Computed values

With r2SCAN+rVV10, we obtain for D019 Ti₃Al (+5.4% shear deformation between [1-100] and [0001]) a strain energy per atom of 10.29 meV/atom and a shearing stress (τ) of 3.697 GPa. With PBEsol+D3, we obtain for tetragonal Ag₃PS₄ (I-42m) ((001) in-plane biaxial strain of -2%) a strain energy per atom of 2.032 meV/atom and an average in-plane stress (σ_xx + σ_yy)/2 (tensile > 0) of -0.967 GPa. Calculations on 87R-SiC (R3m) (uniaxial strain ∥ [1-100]: -0.75%) with Tersoff (force field) yield a strain energy per atom of 0.823 meV/atom and a σ (uniaxial, tension positive) of -3.393 GPa. Calculations on tetragonal hafnium cobalt nickel germanide Hf₄CoNi₃Ge₄ (I-42m) ((001)-plane biaxial strain: +2%, cell clamped out of plane) with PET-OMat-S (machine-learned potential) yield a strain energy per atom of 11.22 meV/atom and an average in-plane stress (σ_xx + σ_yy)/2 (tensile > 0) of 5.444 GPa. Calculations on tetragonal CsIn₃ intermetallic (I-4m2) (uniaxial strain ∥ [001]: -1.5%) with DFT-PBEsol yield a strain energy per atom of 1.618 meV/atom and a σ (uniaxial, tension positive) of -0.840 GPa. With PET-OMat-S (machine-learned potential), we obtain for trigonal B₅AlP₅As (P3m1) (uniaxial strain ∥ [11-20]: +3%) a strain energy per atom of 8.912 meV/atom and a σ (uniaxial, tension positive) of 7.022 GPa. With PET-OMat-S (machine-learned potential), we obtain for rocksalt ZnO (Fm-3m) (uniaxial strain ∥ [001]: -1.5%) a strain energy per atom of 0.785 meV/atom and a σ (uniaxial, tension positive) of -1.613 GPa. Calculations on tetragonal perovskite KNbO₃ ((110)-plane biaxial strain: +2%, cell clamped out of plane) with PET-OMAD-S+D3(BJ) (machine-learned potential) yield a strain energy per atom of 9.866 meV/atom and an average in-plane stress (σ_xx + σ_yy)/2 (tensile > 0) of 5.901 GPa. Calculations on beta1-Cu₃Al ((110) in-plane biaxial strain of -1.5%) with SevenNet-0 (machine-learned potential) yield a strain energy per atom of 3.263 meV/atom and an average in-plane stress (σ_xx + σ_yy)/2 (tensile > 0) of -2.952 GPa. With SevenNet-0 (machine-learned potential), we obtain for orthorhombic MnFeCo₂Ni intermetallic (Fmm2) ((001) in-plane biaxial strain of -2.4%) (remark: doubtful: it relaxed to a cell whose proportions differ from the given one's by over 8%) a strain energy per atom of 28.32 meV/atom and an average in-plane stress (σ_xx + σ_yy)/2 (tensile > 0) of -18.59 GPa. With PBEsol+D3(BJ), we obtain for a sheet of indium selenide InSe (+1.6% uniaxial strain along the shortest lattice vector, other dimensions fixed) a strain energy per atom of 1.104 meV/atom and a 2D uniaxial stress σ (positive in tension) of 0.885 N/m. Calculations on orthorhombic La₂Pt₃Hg₃ intermetallic (Amm2) ((001) in-plane biaxial strain of -0.8%) with PET-OMAD-S (machine-learned potential) yield a strain energy per atom of 1.155 meV/atom and an average in-plane stress (σ_xx + σ_yy)/2 (tensile > 0) of -0.997 GPa. Calculations on monoclinic C₄H₉N₅ (C2/c) ((001) in-plane biaxial strain of -0.5%) with optB88-vdW yield a strain energy per atom of 0.061 meV/atom and an average in-plane stress (σ_xx + σ_yy)/2 (tensile > 0) of -0.266 GPa. Calculations on monoclinic Ca₄PtAg intermetallic (C2/c) ((001) in-plane biaxial strain of +2.4%) with PET-OMat-S (machine-learned potential) yield a strain energy per atom of 5.573 meV/atom and an average in-plane stress (σ_xx + σ_yy)/2 (tensile > 0) of 1.184 GPa. With rev-vdW-DF2, we obtain for trigonal WTi₂S₂Se₄ (P3m1) ((0001) in-plane biaxial strain of -3%) a strain energy per atom of 23.04 meV/atom and an average in-plane stress (σ_xx + σ_yy)/2 (tensile > 0) of -6.007 GPa. Calculations on monoclinic hafnium scandium copper silicide HfScCu₂Si₂ (P2₁/m) ((100) in-plane biaxial strain of -2.4%) with DFT-r2SCAN (remark: doubtful) yield a strain energy per atom of 17.80 meV/atom. With rigid-ion Morse (force field), we obtain for Ca3Ti2O7 (Cmc21) (+1.5% biaxial strain in the (001) plane, other dimensions held) a strain energy per atom of 6.055 meV/atom and an average in-plane stress (σ_xx + σ_yy)/2 (tensile > 0) of 5.194 GPa. Calculations on Chevrel-phase Mo₃S₄ (+3% shear deformation between [11-20] and [0001]) with DFT-r2SCAN yield a strain energy per atom of 1.945 meV/atom and a shearing stress (τ) of 1.078 GPa. With DFT-PBEsol, we obtain for tetragonal BaWO₄ (-3.6% strain along [001], no Poisson relaxation) a strain energy per atom of 6.913 meV/atom and a σ (uniaxial, tension positive) of -3.202 GPa. Calculations on Co3Cu3Al2 (Amm2) (+1.5% biaxial strain in the (001) plane) with MACE-MPA-0 (machine-learned potential) yield a strain energy per atom of 3.833 meV/atom and an average in-plane stress (σ_xx + σ_yy)/2 (tensile > 0) of 3.376 GPa. Calculations on tetragonal plutonium selenide PuSe₂ (P4/nmm) ((001) in-plane biaxial strain of +1.5%) with MACE-MPA-0 (machine-learned potential) yield a strain energy per atom of 4.651 meV/atom and an average in-plane stress (σ_xx + σ_yy)/2 (tensile > 0) of 2.081 GPa. With SevenNet-0 (machine-learned potential), we obtain for AlB2 (P6/mmm) (+2% uniaxial strain along [11-20]) a strain energy per atom of 3.279 meV/atom and a σ (uniaxial, tension positive) of 6.272 GPa. Calculations on trigonal titanium copper boride TiCuB (P-3m1) ((0001)-plane biaxial strain: +3%, cell clamped out of plane) with PET-MAD-S 1.6 (machine-learned potential) yield a strain energy per atom of 21.34 meV/atom and an average in-plane stress (σ_xx + σ_yy)/2 (tensile > 0) of 9.307 GPa. Calculations on TaCo (Pm-3m) (-3% biaxial strain in the (001) plane, other dimensions held) with EAM (force field) (remark: not the ground state) yield a strain energy per atom of 25.95 meV/atom and an average in-plane stress (σ_xx + σ_yy)/2 (tensile > 0) of -10.30 GPa.